First-principles data

According to r2SCAN meta-GGA, cubic perovskite PbGeO₃ has a formation energy of -1.47 eV per atom. At the r2SCAN meta-GGA level, Rb₂Zn(N₃)₄ (space group Pca2₁, orthorhombic) shows a formation energy of 0.07 eV per atom. According to r2SCAN meta-GGA, Cu₂MnSb (space group R3̄m, rhombohedral) has a largest atomic moment of 3.98 μB, a magnetisation of 0.00 T, a size of the spin polarisation at Fermi level of 0.0 % and a lead of parallel spins over the best other order of -17 meV per magnetic atom. At the r²SCAN+rVV10 level, Li2MgBi2 (space group P-3m1) shows a net magnetic moment of 0.00 μB per atom. According to r2SCAN meta-GGA, Na₅YW₄O₁₆ (space group I4₁/a, tetragonal) has a net magnetic moment of 0.00 μB per atom. According to a calculation of effective masses (r²SCAN on HSE06's structure, without spin-orbit coupling), half-Heusler LiMgSb (space group F-43m) has a mean hole mass of 0.47 mₑ, a density-of-states mass of the electrons of 0.67 mₑ, an electron mass in the lightest direction of 0.31 mₑ, an electron mass in the heaviest direction of 0.31 mₑ, an electrons' distance to the next band at their edge of 0.99 eV and a density-of-states mass of the holes of 1.84 mₑ. According to r²SCAN+rVV10, Li₄Sr₃Ge₄ (space group Immm, orthorhombic) has a net magnetic moment of 0.00 μB per atom. According to PBEsol with the coupling to phonons, Sc₂TcRh (space group Fm3̄m, cubic) has a Sommerfeld coefficient γ of 12.40 mJ/(mol K²). At the r2SCAN meta-GGA level, Cu₂PtGe (space group P4/mmm, tetragonal) shows a volume of 13.4 Å³ per atom. According to r2SCAN meta-GGA, SmMgCuAs2 (space group P63mc) has a density of 5.82 g/cm³. At the r²SCAN+rVV10 level, moncheite (PtTe₂) shows a width of the hyperbolic range of photon energy of 0.00 eV, a chroma C* of 3, a lightness L* of 84, a redness a* of -3, a yellowness b* of 1 and a least plasma energy over polarisations of 4.00 eV. According to r2SCAN meta-GGA, Na₂(N₃)Cl (space group C2/m, monoclinic) has a net magnetic moment of 0.00 μB per atom. According to r2SCAN meta-GGA, Na₃La₃Sn₂S₈ (space group R3m, rhombohedral) has a volume of 25.7 Å³ per atom. At the r2SCAN meta-GGA level, AcIrH₃ (space group Pm3̄m, cubic) shows a formation energy of -0.49 eV per atom. According to HSE06 hybrid DFT, CsRb₃AgSb (space group Cmcm, orthorhombic) has a computed least direct gap of 0.83 eV. At the DD-r²SCANH with spin-orbit coupling level, NaIO₃ (space group Pnma, orthorhombic) shows an excess of the least direct gap over the band gap by DD-r2SCANH of 0.26 eV.